Relaxed structures from a DFT study of Si on Au's site at the 1/2⟨110⟩ 60° dislocation in Au (Fm-3m)

They can include metastable forms and reference structures, such as a clean host or a free molecule. Learned potentials proposed many of the starting structures, and made any amorphous part.

The defect in the dipole's cell (Au629Si), relaxed in PBEsol with the first 426 atoms held:
630
Lattice="43.9403 0 -0.7218 1.2405 28.2963 0.7132 0 0 8.6613" pbc="T T T"
Au 30.898 0.944 -0.379
Au 36.045 0.956 -0.277
Au 27.482 3.318 -0.309
Au 32.586 3.256 -0.284
Au 22.343 3.484 -0.265
Au 42.462 10.467 -0.264
Au 44.093 12.923 -0.321
Au 37.706 3.279 -0.156
Au 29.203 5.614 -0.243
Au 34.266 5.583 -0.192
Au 24.117 5.735 -0.234
Au 30.933 7.942 -0.177
Au 25.957 8.037 -0.189
Au 40.888 8.031 -0.162
Au 37.557 10.347 -0.157
Au 39.202 12.779 -0.186
Au 40.848 15.215 -0.201
Au 42.473 17.647 -0.219
Au 41.219 1.049 -0.068
Au 39.33 5.637 -0.109
Au 35.922 7.942 -0.146
Au 32.637 10.303 -0.128
Au 27.719 10.375 -0.126
Au 29.42 12.727 -0.066
Au 34.316 12.698 -0.105
Au 35.974 15.122 -0.09
Au 37.597 17.567 -0.061
Au 42.842 3.41 -0.025
Au 31.095 15.093 -0.016
Au 32.749 17.485 0.031
Au 39.181 20.022 -0.03
Au 34.386 19.933 0.081
Au 32.21 22.332 0.143
Au 37.485 22.38 0.122
Au 33.931 24.628 0.185
Au 3.418 10.666 0.269
Au 39.146 24.696 0.317
Au 30.442 26.945 0.264
Au 35.608 26.94 0.29
Au 1.867 8.208 0.388
Au 1.799 15.387 0.369
Au 40.818 26.998 0.543
Au 42.774 22.468 0.58
Au 0.494 5.775 0.713
Au 44.384 24.811 0.692
Au 2.457 1.239 0.805
Au 4.097 3.591 0.917
Au 33.466 0.942 1.093
Au 28.332 0.979 1.065
Au 7.662 1.351 1.085
Au 30.035 3.273 1.136
Au 35.143 3.259 1.212
Au 24.919 3.391 1.15
Au 19.751 3.582 1.217
Au 31.735 5.588 1.218
Au 26.666 5.664 1.198
Au 21.545 5.822 1.233
Au 5.761 5.899 1.224
Au 43.357 8.107 1.224
Au 40.011 10.398 1.245
Au 41.647 12.837 1.196
Au 43.294 15.285 1.17
Au 38.634 0.983 1.28
Au 9.334 3.659 1.262
Au 14.542 3.7 1.284
Au 36.798 5.597 1.295
Au 16.305 5.97 1.303
Au 33.429 7.931 1.283
Au 28.44 7.978 1.257
Au 38.409 7.977 1.301
Au 23.492 8.119 1.263
Au 18.646 8.322 1.307
Au 30.175 10.324 1.317
Au 35.1 10.313 1.308
Au 36.76 12.731 1.304
Au 38.409 15.168 1.304
Au 40.026 17.601 1.315
Au 41.597 20.023 1.274
Au 43.805 1.14 1.448
Au 40.27 3.332 1.357
Au 41.872 5.698 1.374
Au 11.007 5.981 1.366
Au 9.122 8.33 1.445
Au 13.89 8.419 1.369
Au 31.869 12.694 1.362
Au 33.537 15.089 1.395
Au 35.174 17.517 1.433
Au 10.721 10.801 1.496
Au 36.775 19.988 1.486
Au 4.005 22.616 1.545
Au 2.067 27.171 1.468
Au 5.866 10.718 1.619
Au 7.485 13.149 1.627
Au 9.132 15.587 1.625
Au 32.012 19.907 1.557
Au 7.477 20.34 1.625
Au 34.857 22.341 1.558
Au 31.326 24.63 1.641
Au 5.604 24.982 1.56
Au 7.237 27.334 1.633
Au 4.296 8.295 1.67
Au 4.246 15.476 1.737
Au 5.88 17.917 1.686
Au 2.531 20.204 1.712
Au 40.108 22.419 1.679
Au 36.535 24.66 1.654
Au 33.023 26.926 1.703
Au 0.971 10.565 1.813
Au 2.598 13.026 1.765
Au 0.98 17.745 1.847
Au 38.207 26.967 1.826
Au 41.772 24.726 1.986
Au 43.414 27.073 2.108
Au 1.488 3.501 2.22
Au 3.093 5.848 2.314
Au 5.052 1.319 2.366
Au 30.898 0.944 2.508
Au 36.045 0.956 2.61
Au 10.262 1.38 2.627
Au 27.482 3.318 2.578
Au 32.586 3.256 2.603
Au 22.343 3.484 2.622
Au 6.723 3.623 2.591
Au 29.203 5.614 2.644
Au 42.462 10.467 2.623
Au 44.093 12.923 2.566
Au 44.024 20.101 2.555
Au 37.706 3.279 2.731
Au 11.938 3.695 2.737
Au 17.148 3.66 2.698
Au 34.266 5.583 2.695
Au 24.117 5.735 2.653
Au 18.942 5.908 2.709
Au 30.933 7.942 2.711
Au 35.922 7.942 2.741
Au 25.957 8.037 2.698
Au 40.888 8.031 2.725
Au 21.054 8.219 2.725
Au 37.557 10.347 2.73
Au 39.202 12.779 2.701
Au 40.848 15.215 2.687
Au 42.473 17.647 2.668
Au 41.219 1.049 2.819
Au 39.33 5.637 2.779
Au 8.383 5.939 2.796
Au 13.651 5.997 2.784
Au 11.514 8.386 2.846
Au 16.263 8.397 2.781
Au 32.637 10.303 2.759
Au 27.719 10.375 2.761
Au 29.42 12.727 2.821
Au 34.316 12.698 2.782
Au 35.974 15.122 2.797
Au 37.597 17.567 2.826
Au 42.842 3.41 2.863
Au 13.146 10.839 2.897
Au 31.095 15.093 2.871
Au 32.749 17.485 2.918
Au 39.181 20.022 2.857
Au 1.439 22.538 2.922
Au 3.031 24.902 2.941
Au 6.713 8.3 2.967
Au 8.297 10.752 2.992
Au 9.92 13.196 3.019
Au 34.386 19.933 2.969
Au 32.21 22.332 3.03
Au 37.485 22.38 3.009
Au 6.548 22.679 3.028
Au 4.653 27.264 2.984
Au 5.044 13.1 3.134
Au 6.69 15.538 3.118
Au 8.333 17.971 3.086
Au 4.998 20.283 3.091
Au 33.931 24.628 3.072
Au 8.168 25.039 3.072
Au 3.418 10.666 3.156
Au 3.428 17.845 3.199
Au 39.146 24.696 3.204
Au 30.442 26.945 3.151
Au 35.608 26.94 3.177
Au 9.827 27.364 3.191
Au 1.867 8.208 3.275
Au 1.799 15.387 3.256
Au 40.818 26.998 3.43
Au 42.774 22.468 3.467
Au 0.494 5.775 3.6
Au 44.384 24.811 3.579
Au 2.457 1.239 3.692
Au 4.097 3.591 3.804
Au 33.466 0.942 3.98
Au 28.332 0.979 3.952
Au 7.662 1.351 3.972
Au 30.035 3.273 4.023
Au 24.919 3.391 4.037
Au 35.143 3.259 4.099
Au 19.751 3.582 4.104
Au 9.334 3.659 4.149
Au 31.735 5.588 4.105
Au 26.666 5.664 4.085
Au 21.545 5.822 4.12
Au 5.761 5.899 4.111
Au 28.44 7.978 4.144
Au 43.357 8.107 4.111
Au 40.011 10.398 4.132
Au 41.647 12.837 4.083
Au 43.294 15.285 4.057
Au 38.634 0.983 4.167
Au 40.27 3.332 4.244
Au 14.542 3.7 4.171
Au 36.798 5.597 4.182
Au 16.305 5.97 4.191
Au 33.429 7.931 4.17
Au 38.409 7.977 4.188
Au 23.492 8.119 4.15
Au 18.646 8.322 4.194
Au 30.175 10.324 4.204
Au 35.1 10.313 4.195
Au 31.869 12.694 4.249
Au 36.76 12.731 4.191
Au 38.409 15.168 4.191
Au 40.026 17.601 4.202
Au 41.597 20.023 4.161
Au 43.805 1.14 4.335
Au 41.872 5.698 4.261
Au 11.007 5.981 4.253
Au 9.122 8.33 4.332
Au 13.89 8.419 4.257
Au 33.537 15.089 4.282
Au 35.174 17.517 4.32
Au 10.721 10.801 4.383
Au 32.012 19.907 4.444
Au 36.775 19.988 4.373
Au 34.857 22.341 4.445
Au 4.005 22.616 4.433
Au 5.604 24.982 4.447
Au 2.067 27.171 4.355
Au 5.866 10.718 4.506
Au 7.485 13.149 4.514
Au 9.132 15.587 4.512
Au 7.477 20.34 4.512
Au 31.326 24.63 4.528
Au 36.535 24.66 4.541
Au 7.237 27.334 4.52
Au 4.296 8.295 4.557
Au 4.246 15.476 4.624
Au 5.88 17.917 4.573
Au 2.531 20.204 4.599
Au 40.108 22.419 4.566
Au 33.023 26.926 4.59
Au 0.971 10.565 4.7
Au 2.598 13.026 4.652
Au 0.98 17.745 4.734
Au 38.207 26.968 4.713
Au 41.772 24.726 4.873
Au 43.414 27.073 4.996
Au 1.488 3.501 5.107
Au 3.093 5.848 5.201
Au 5.052 1.319 5.253
Au 30.898 0.944 5.395
Au 44.024 20.101 5.442
Au 36.045 0.956 5.497
Au 10.262 1.38 5.514
Au 27.482 3.318 5.465
Au 32.586 3.256 5.49
Au 22.343 3.484 5.51
Au 6.723 3.623 5.478
Au 29.203 5.614 5.531
Au 24.117 5.735 5.54
Au 42.462 10.467 5.51
Au 44.093 12.923 5.453
Au 37.706 3.279 5.618
Au 11.938 3.695 5.624
Au 17.148 3.66 5.586
Au 34.266 5.583 5.582
Au 18.942 5.908 5.596
Au 30.933 7.942 5.598
Au 35.922 7.942 5.628
Au 25.957 8.037 5.586
Au 40.888 8.031 5.612
Au 21.054 8.219 5.612
Au 32.637 10.303 5.647
Au 37.557 10.347 5.617
Au 27.719 10.375 5.648
Au 39.202 12.779 5.588
Au 40.848 15.215 5.574
Au 42.473 17.647 5.555
Au 41.219 1.049 5.706
Au 39.33 5.637 5.666
Au 8.383 5.94 5.683
Au 13.651 5.997 5.671
Au 11.514 8.386 5.733
Au 16.263 8.397 5.668
Au 29.42 12.727 5.709
Au 34.316 12.698 5.669
Au 35.974 15.122 5.685
Au 37.597 17.567 5.713
Au 39.181 20.022 5.744
Au 42.842 3.41 5.75
Au 13.145 10.839 5.784
Au 31.095 15.093 5.758
Au 32.749 17.485 5.805
Au 1.439 22.538 5.809
Au 3.031 24.902 5.828
Au 6.713 8.3 5.855
Au 8.297 10.752 5.879
Au 9.92 13.196 5.906
Au 34.386 19.933 5.856
Au 32.21 22.332 5.917
Au 37.485 22.38 5.896
Au 6.548 22.679 5.916
Au 4.653 27.264 5.871
Au 3.418 10.666 6.043
Au 5.044 13.1 6.021
Au 6.69 15.538 6.005
Au 8.333 17.971 5.973
Au 4.998 20.283 5.978
Au 33.931 24.628 5.959
Au 8.168 25.039 5.959
Au 30.442 26.945 6.038
Au 1.799 15.387 6.143
Au 3.428 17.845 6.086
Au 39.146 24.696 6.091
Au 35.608 26.94 6.064
Au 9.827 27.364 6.078
Au 1.867 8.208 6.162
Au 40.818 26.998 6.317
Au 42.774 22.468 6.354
Au 0.494 5.775 6.487
Au 44.384 24.811 6.466
Au 2.457 1.239 6.579
Au 4.097 3.591 6.692
Au 28.332 0.979 6.839
Au 33.466 0.942 6.867
Au 7.662 1.351 6.859
Au 30.035 3.273 6.91
Au 24.919 3.391 6.925
Au 43.294 15.285 6.944
Au 35.143 3.259 6.987
Au 19.751 3.582 6.991
Au 9.334 3.659 7.037
Au 31.735 5.588 6.992
Au 26.666 5.664 6.973
Au 21.545 5.822 7.007
Au 5.761 5.899 6.998
Au 28.44 7.978 7.031
Au 23.492 8.119 7.038
Au 43.357 8.107 6.999
Au 40.011 10.398 7.019
Au 41.647 12.837 6.971
Au 41.597 20.023 7.048
Au 38.634 0.983 7.053
Au 40.27 3.332 7.131
Au 14.542 3.7 7.058
Au 36.798 5.597 7.069
Au 41.872 5.698 7.149
Au 11.007 5.981 7.14
Au 16.305 5.97 7.078
Au 33.429 7.931 7.057
Au 38.409 7.977 7.075
Au 18.646 8.322 7.081
Au 13.89 8.419 7.144
Au 30.175 10.324 7.091
Au 35.1 10.313 7.083
Au 31.869 12.694 7.136
Au 36.76 12.731 7.079
Au 38.409 15.168 7.079
Au 40.026 17.601 7.09
Au 43.805 1.14 7.223
Au 9.122 8.33 7.219
Au 33.537 15.089 7.17
Au 35.174 17.517 7.208
Au 2.067 27.171 7.242
Au 10.721 10.801 7.27
Au 32.012 19.907 7.332
Au 36.775 19.988 7.26
Au 34.857 22.341 7.333
Au 4.005 22.616 7.32
Au 5.604 24.982 7.334
Au 4.296 8.295 7.444
Au 5.866 10.718 7.393
Au 7.485 13.149 7.402
Au 9.132 15.587 7.399
Au 7.477 20.34 7.399
Au 31.326 24.63 7.415
Au 36.535 24.66 7.429
Au 7.237 27.334 7.407
Au 2.598 13.026 7.539
Au 4.246 15.476 7.511
Au 5.88 17.917 7.461
Au 2.531 20.204 7.486
Au 40.108 22.419 7.454
Au 33.023 26.926 7.478
Au 0.971 10.565 7.586
Au 0.98 17.745 7.621
Au 38.207 26.967 7.601
Au 41.772 24.726 7.76
Au 43.414 27.073 7.883
Au 1.488 3.502 7.994
Au 5.052 1.319 8.14
Au 3.093 5.848 8.088
Au 44.024 20.101 8.33
Au 10.262 1.38 8.401
Au 6.723 3.623 8.365
Au 11.938 3.695 8.511
Au 17.148 3.66 8.472
Au 18.942 5.908 8.483
Au 21.054 8.219 8.499
Au 8.383 5.939 8.569
Au 13.651 5.997 8.558
Au 11.514 8.386 8.62
Au 16.263 8.397 8.555
Au 6.713 8.3 8.741
Au 13.146 10.839 8.671
Au 1.439 22.538 8.695
Au 3.031 24.902 8.715
Au 8.297 10.752 8.766
Au 9.92 13.196 8.793
Au 6.548 22.679 8.802
Au 8.168 25.039 8.846
Au 4.653 27.264 8.757
Au 5.044 13.1 8.908
Au 6.69 15.538 8.892
Au 8.333 17.971 8.86
Au 4.998 20.283 8.865
Au 3.428 17.845 8.973
Au 9.827 27.364 8.965
Au 25.764 1.052 -0.361
Au 20.598 1.246 -0.295
Au 24.541 12.89 -0.055
Au 26.217 15.228 0.011
Au 27.897 17.57 0.081
Au 23.055 17.774 0.103
Au 29.631 19.937 0.137
Au 24.817 20.122 0.175
Si 19.971 20.4 0.246
Au 26.931 22.431 0.198
Au 28.723 24.677 0.219
Au 21.783 22.624 0.251
Au 23.544 24.871 0.279
Au 25.28 27.104 0.311
Au 20.11 27.293 0.382
Au 23.183 1.143 1.111
Au 18.012 1.334 1.186
Au 12.85 1.398 1.213
Au 25.275 10.453 1.318
Au 20.42 10.67 1.348
Au 15.574 10.832 1.413
Au 26.977 12.795 1.381
Au 22.109 13.01 1.403
Au 28.653 15.142 1.444
Au 12.356 13.236 1.527
Au 17.243 13.2 1.451
Au 23.787 15.337 1.466
Au 14.024 15.636 1.542
Au 18.922 15.559 1.49
Au 30.321 17.503 1.504
Au 25.474 17.676 1.541
Au 20.601 17.96 1.516
Au 10.792 18.01 1.605
Au 15.725 18.011 1.565
Au 27.238 20.018 1.602
Au 22.362 20.236 1.624
Au 17.512 20.348 1.587
Au 12.467 20.394 1.612
Au 29.559 22.362 1.613
Au 9.083 22.723 1.617
Au 24.337 22.521 1.668
Au 14.15 22.737 1.672
Au 19.238 22.656 1.695
Au 26.126 24.761 1.693
Au 10.734 25.062 1.694
Au 27.861 27.007 1.727
Au 20.959 24.953 1.756
Au 15.848 25.055 1.763
Au 22.69 27.201 1.79
Au 17.545 27.35 1.845
Au 12.409 27.38 1.816
Au 25.763 1.05 2.526
Au 20.597 1.245 2.592
Au 15.431 1.384 2.654
Au 22.842 10.556 2.771
Au 17.998 10.772 2.82
Au 24.541 12.892 2.833
Au 19.68 13.121 2.864
Au 14.798 13.237 2.928
Au 26.217 15.23 2.898
Au 21.351 15.472 2.913
Au 11.576 15.626 3.022
Au 16.473 15.604 2.957
Au 27.895 17.572 2.97
Au 23.041 17.796 2.984
Au 13.257 18.025 3.023
Au 18.171 17.951 3.003
Au 29.632 19.938 3.023
Au 24.823 20.123 3.064
Au 19.934 20.3 3.068
Au 9.966 20.379 3.055
Au 14.974 20.386 3.051
Au 26.929 22.429 3.084
Au 21.777 22.614 3.149
Au 11.617 22.74 3.092
Au 16.691 22.707 3.124
Au 28.722 24.677 3.106
Au 23.539 24.862 3.169
Au 18.398 25.011 3.215
Au 13.295 25.066 3.183
Au 25.277 27.1 3.199
Au 20.109 27.291 3.269
Au 14.981 27.379 3.288
Au 23.182 1.143 3.999
Au 18.011 1.331 4.073
Au 12.849 1.399 4.099
Au 25.275 10.453 4.205
Au 20.419 10.672 4.234
Au 15.572 10.83 4.299
Au 26.977 12.796 4.269
Au 22.111 13.004 4.286
Au 17.24 13.194 4.338
Au 28.654 15.142 4.331
Au 23.783 15.344 4.348
Au 12.356 13.235 4.413
Au 18.919 15.537 4.379
Au 14.024 15.634 4.428
Au 30.322 17.504 4.39
Au 25.467 17.679 4.426
Au 20.618 17.885 4.435
Au 10.793 18.01 4.492
Au 15.715 18.006 4.453
Au 27.24 20.018 4.492
Au 22.388 20.219 4.531
Au 12.46 20.394 4.498
Au 17.454 20.351 4.504
Au 29.555 22.362 4.501
Au 9.081 22.722 4.504
Au 24.339 22.516 4.558
Au 14.157 22.734 4.557
Au 19.22 22.663 4.594
Au 26.122 24.761 4.58
Au 20.955 24.95 4.643
Au 10.733 25.062 4.582
Au 27.859 27.006 4.614
Au 15.851 25.047 4.65
Au 22.688 27.199 4.678
Au 17.543 27.348 4.736
Au 12.409 27.38 4.702
Au 25.761 1.049 5.413
Au 20.595 1.244 5.479
Au 15.43 1.385 5.542
Au 22.842 10.555 5.659
Au 17.997 10.768 5.707
Au 24.54 12.893 5.717
Au 19.677 13.109 5.754
Au 14.797 13.236 5.816
Au 26.216 15.23 5.783
Au 21.357 15.44 5.801
Au 16.471 15.603 5.845
Au 11.576 15.626 5.909
Au 27.895 17.571 5.853
Au 23.047 17.787 5.883
Au 13.255 18.024 5.913
Au 18.171 17.95 5.881
Au 29.633 19.938 5.912
Au 9.966 20.378 5.945
Au 14.961 20.385 5.944
Au 24.813 20.12 5.964
Au 19.922 20.282 5.984
Au 26.927 22.429 5.974
Au 21.775 22.606 6.018
Au 11.618 22.739 5.977
Au 16.69 22.707 6.023
Au 28.722 24.677 5.993
Au 23.533 24.861 6.055
Au 18.404 24.988 6.11
Au 13.294 25.066 6.069
Au 25.273 27.099 6.086
Au 20.105 27.286 6.157
Au 14.979 27.38 6.172
Au 23.18 1.142 6.885
Au 18.011 1.333 6.96
Au 12.85 1.398 6.986
Au 25.274 10.454 7.091
Au 20.419 10.667 7.122
Au 15.572 10.831 7.186
Au 26.976 12.796 7.155
Au 22.109 13.003 7.177
Au 17.24 13.195 7.226
Au 28.653 15.142 7.217
Au 23.785 15.332 7.237
Au 12.357 13.236 7.301
Au 18.917 15.541 7.268
Au 14.024 15.636 7.316
Au 30.321 17.503 7.277
Au 25.476 17.671 7.313
Au 20.615 17.877 7.325
Au 15.721 18.008 7.342
Au 10.791 18.01 7.38
Au 27.238 20.017 7.376
Au 22.322 20.218 7.447
Au 17.475 20.347 7.404
Au 12.466 20.394 7.387
Au 29.559 22.362 7.388
Au 24.331 22.518 7.443
Au 9.083 22.723 7.39
Au 14.149 22.735 7.444
Au 19.25 22.598 7.507
Au 26.124 24.761 7.466
Au 20.951 24.945 7.528
Au 10.734 25.062 7.468
Au 15.846 25.054 7.534
Au 27.86 27.006 7.5
Au 22.684 27.199 7.565
Au 17.545 27.345 7.618
Au 12.409 27.38 7.589
Au 15.431 1.384 8.428
Au 22.842 10.556 8.546
Au 17.997 10.77 8.595
Au 19.678 13.113 8.642
Au 14.796 13.235 8.703
Au 21.353 15.454 8.698
Au 16.47 15.603 8.733
Au 11.575 15.626 8.796
Au 13.256 18.023 8.799
Au 18.18 17.968 8.766
Au 9.968 20.379 8.831
Au 14.972 20.386 8.834
Au 11.617 22.74 8.866
Au 16.677 22.72 8.906
Au 18.404 25.003 8.985
Au 13.294 25.067 8.957
Au 14.979 27.381 9.06

The defect in the perfect supercell (Au242Si), relaxed in PBEsol with the first 39 atoms held:
243
Lattice="22.5026 0 1.4436 12.5015 21.2157 1.4436 0 0 8.6613" pbc="T T T"
Au 7.501 7.072 1.444
Au 9.168 9.429 1.444
Au 8.334 4.715 2.887
Au 10.001 7.072 2.887
Au 6.667 9.429 2.887
Au 11.668 9.429 2.887
Au 18.336 11.787 2.887
Au 23.336 11.787 2.887
Au 20.002 14.144 2.887
Au 21.669 16.501 2.887
Au 7.501 7.072 4.331
Au 9.168 9.429 4.331
Au 20.836 11.787 4.331
Au 25.836 11.787 4.331
Au 22.503 14.144 4.331
Au 8.334 4.715 5.774
Au 10.001 7.072 5.774
Au 6.667 9.429 5.774
Au 11.668 9.429 5.774
Au 18.336 11.787 5.774
Au 23.336 11.787 5.774
Au 20.002 14.144 5.774
Au 21.669 16.501 5.774
Au 7.501 7.072 7.218
Au 9.168 9.429 7.218
Au 20.836 11.787 7.218
Au 25.836 11.787 7.218
Au 22.503 14.144 7.218
Au 8.334 4.715 8.661
Au 10.001 7.072 8.661
Au 6.667 9.429 8.661
Au 11.668 9.429 8.661
Au 18.336 11.787 8.661
Au 23.336 11.787 8.661
Au 20.002 14.144 8.661
Au 21.669 16.501 8.661
Au 20.836 11.787 10.105
Au 25.836 11.787 10.105
Au 22.503 14.144 10.105
Au 2.493 0 1.442
Au 7.5 0 1.44
Au 12.505 0.001 1.447
Au 17.53 -0.001 1.435
Au 19.179 2.321 1.424
Au 4.162 2.354 1.441
Au 9.163 2.357 1.445
Au 14.165 2.356 1.447
Au 5.832 4.712 1.443
Au 10.834 4.714 1.444
Au 15.835 4.714 1.445
Au 12.502 7.071 1.444
Au 17.504 7.066 1.443
Au 14.17 9.428 1.442
Au 10.834 11.788 1.445
Au 15.835 11.788 1.442
Au 12.498 14.15 1.443
Au 14.167 16.503 1.444
Au 5.005 0 2.885
Au 9.999 0.001 2.887
Au 15.006 0.002 2.892
Au 1.667 2.354 2.884
Au 6.661 2.357 2.887
Au 11.665 2.356 2.89
Au 16.675 2.353 2.884
Au 21.671 2.361 2.89
Au 3.331 4.714 2.886
Au 13.334 4.712 2.888
Au 18.337 4.705 2.882
Au 23.334 4.714 2.885
Au 5 7.071 2.887
Au 15.003 7.071 2.889
Au 20.001 7.069 2.884
Au 25.003 7.072 2.885
Au 16.669 9.429 2.884
Au 21.668 9.429 2.887
Au 26.67 9.43 2.887
Au 8.335 11.788 2.888
Au 13.334 11.787 2.885
Au 28.338 11.789 2.887
Au 10.001 14.147 2.887
Au 15.001 14.146 2.886
Au 25.005 14.147 2.888
Au 30.005 14.148 2.888
Au 11.666 16.51 2.887
Au 16.667 16.505 2.886
Au 26.674 16.506 2.888
Au 31.672 16.51 2.887
Au 13.327 18.865 2.88
Au 18.336 18.86 2.887
Au 23.339 18.86 2.888
Au 28.348 18.864 2.888
Au 33.325 18.887 2.873
Au 2.495 -0.001 4.326
Au 7.502 0 4.332
Au 12.496 0.001 4.333
Au 17.511 0.004 4.335
Au 4.16 2.354 4.331
Au 9.163 2.356 4.331
Au 14.172 2.355 4.332
Au 19.17 2.35 4.326
Au 5.832 4.713 4.33
Au 10.834 4.713 4.331
Au 15.837 4.708 4.33
Au 20.831 4.717 4.327
Au 12.502 7.071 4.331
Au 17.501 7.072 4.33
Au 22.501 7.071 4.329
Au 14.168 9.431 4.331
Au 19.168 9.427 4.33
Au 24.169 9.429 4.33
Au 10.835 11.789 4.332
Au 15.836 11.785 4.33
Au 12.502 14.145 4.33
Au 17.501 14.146 4.33
Au 27.503 14.145 4.332
Au 14.165 16.509 4.329
Au 19.169 16.503 4.33
Au 24.171 16.503 4.332
Au 29.171 16.502 4.333
Au 15.83 18.862 4.329
Au 20.839 18.86 4.331
Au 25.842 18.862 4.331
Au 30.833 18.852 4.341
Au 32.503 21.213 4.303
Au 4.995 0 5.772
Au 10 0 5.779
Au 15.007 0.001 5.776
Au 20.002 0.004 5.802
Au 1.654 2.353 5.774
Au 6.663 2.356 5.775
Au 11.666 2.356 5.774
Au 16.674 2.352 5.78
Au 21.671 2.364 5.763
Au 3.329 4.711 5.774
Au 13.335 4.711 5.774
Au 18.337 4.708 5.773
Au 23.334 4.715 5.772
Au 4.999 7.069 5.774
Au 15.002 7.071 5.774
Au 20.002 7.069 5.774
Au 25.002 7.071 5.774
Au 16.669 9.429 5.776
Au 21.668 9.428 5.773
Au 26.669 9.429 5.774
Au 8.335 11.787 5.775
Au 13.334 11.788 5.777
Au 28.337 11.787 5.775
Au 10.002 14.148 5.777
Au 15 14.146 5.772
Au 25.003 14.146 5.775
Au 30.005 14.145 5.776
Au 11.666 16.511 5.777
Au 16.668 16.505 5.772
Au 26.671 16.503 5.776
Au 31.674 16.5 5.777
Au 13.328 18.864 5.776
Au 18.336 18.86 5.771
Au 23.341 18.86 5.775
Au 28.335 18.863 5.778
Au 33.334 18.867 5.777
Au 34.994 21.213 5.769
Au 2.489 0.001 7.213
Au 7.496 0 7.218
Au 12.508 0 7.22
Au 17.53 0.003 7.236
Au 22.475 0.002 7.225
Au 19.179 2.332 7.229
Au 4.161 2.355 7.216
Au 9.164 2.357 7.218
Au 14.165 2.355 7.219
Au 5.832 4.713 7.217
Au 10.833 4.713 7.218
Au 15.836 4.714 7.216
Au 20.833 4.707 7.218
Au 12.502 7.071 7.218
Au 17.505 7.067 7.218
Au 22.5 7.068 7.217
Au 14.169 9.429 7.219
Au 19.17 9.428 7.216
Au 24.168 9.427 7.218
Au 10.835 11.788 7.219
Au 15.834 11.789 7.219
Au 17.5 14.145 7.217
Au 27.504 14.145 7.22
Au 12.499 14.151 7.218
Au 14.168 16.503 7.215
Au 19.169 16.502 7.217
Au 24.171 16.504 7.219
Au 29.171 16.503 7.22
Au 15.837 18.86 7.214
Au 20.838 18.858 7.216
Au 25.84 18.863 7.222
Au 30.834 18.856 7.214
Au 4.992 0.001 8.659
Au 10.004 0 8.662
Au 15.011 0 8.666
Si 19.994 0.004 8.662
Au 1.656 2.35 8.657
Au 21.646 2.325 8.657
Au 6.664 2.357 8.661
Au 11.664 2.357 8.663
Au 16.659 2.361 8.662
Au 3.329 4.708 8.659
Au 13.335 4.713 8.662
Au 18.338 4.703 8.661
Au 23.331 4.707 8.659
Au 4.999 7.068 8.661
Au 15.004 7.07 8.661
Au 20.002 7.069 8.661
Au 25.002 7.071 8.661
Au 16.671 9.427 8.66
Au 21.668 9.429 8.661
Au 26.67 9.43 8.661
Au 8.335 11.787 8.662
Au 13.332 11.79 8.662
Au 28.338 11.789 8.662
Au 10.001 14.148 8.662
Au 14.999 14.146 8.661
Au 25.004 14.148 8.662
Au 30.006 14.149 8.663
Au 11.665 16.514 8.661
Au 16.668 16.503 8.66
Au 26.674 16.508 8.664
Au 31.672 16.513 8.666
Au 13.342 18.857 8.659
Au 18.338 18.859 8.66
Au 23.338 18.859 8.662
Au 28.346 18.867 8.666
Au 33.327 18.895 8.678
Au 22.472 0 10.085
Au 20.833 4.703 10.099
Au 22.5 7.068 10.103
Au 19.168 9.428 10.104
Au 24.168 9.428 10.104
Au 17.501 14.145 10.104
Au 27.504 14.146 10.106
Au 19.169 16.503 10.104
Au 24.171 16.504 10.106
Au 29.175 16.509 10.107
Au 15.836 18.862 10.104
Au 20.838 18.859 10.105
Au 25.841 18.862 10.107
Au 30.859 18.891 10.107
